formula & system & method & remark & result \\
\hline
Ruddlesden-Popper Sr4Ti3O10 with 2 Sn for Ti in 2 formula units & lowest arrangement found, stress-free, space group P21/c, the ideal Ruddlesden-Popper cell's axes a ≤ b, single domain at 0 K and fixed strain & GGA-PBEsol & the same calculation in r2SCAN+rVV10 missed its lab check; the Ruddlesden-Popper cell can't hold tilts that may lower it; functionals give different space groups & dielectric constant along b between fields of ±1 MV/cm 117; induced polarization ΔP along b at E = 1 MV/cm 10.28 μC cm⁻²; charged energy density for a b-axis field of 1 MV/cm 4.47 J/cm³ \\
TiO$_2$ in the rutile structure with Ti partially replaced by Nd and Ta (1 and 1, respectively, in 16 formula units) & lowest arrangement found, stress-free, space group Cm, the ideal rutile cell's axes a ≤ b, single domain at 0 K and fixed strain & GGA-PBEsol & the same calculation in r2SCAN+rVV10 missed its lab check; the rutile cell is partly reconstructed; the rutile cell can't hold a distortion that may lower it; the cell is polar, so this may be a frozen ferroelectric's response; undoped rutile TiO2 comes out much too soft & dielectric constant along b between fields of ±1 MV/cm 252; P$_{ind}$ along b (E = 1 MV/cm, stiffer sense) 18.68 μC cm⁻²; energy stored per unit volume in a 1 MV/cm field along the stiffer of the ±b directions 9.74 J/cm³; ΔP$_b$ from 0 to 1 MV/cm (E ∥ b, softer sense) 25.82 μC cm⁻²; dielectric energy density at 1 MV/cm applied in the more easily polarised sense of the b axis 14.93 J/cm³ \\